With r2SCAN+rVV10, we obtain for polar orthorhombic (Pca21) HfO2 with Zr on 50% of the cation sites, with the dopants filling adjacent cation planes in turn, normal to the polar phase's c axis (stress-free, Hf16Zr16O64 cell, single domain, axis 1 the long one and 3 along the polarization as counted from fluorite) (remark: not checked against measurements) a C11 of 397 GPa, a C22 of 405 GPa, a C33 of 391 GPa, a C23 of 131 GPa, a C13 of 116 GPa and a C12 of 154 GPa. With PBEsol ΔSCF on r2SCAN+rVV10 geometries, we obtain for an F atom (bonded to B, and to Ga of the surface) of intact adsorbed BF3 on a-InGaZnO<sub>4</sub> with OH coverage of 6.9 nm⁻² (coverage = 0.86/nm2) (remark: its lab check passed, but had no case like this; one small patch, and a learned potential made the glass; the surface is metastable, as it has a lower form; partly dissociated, with a bond stretched by over 18%; a bond of the surface opens) a F 1s binding energy (referenced to the vacuum level of the adsorbate-free surface, calibrated to one measured line) of 690.91 eV.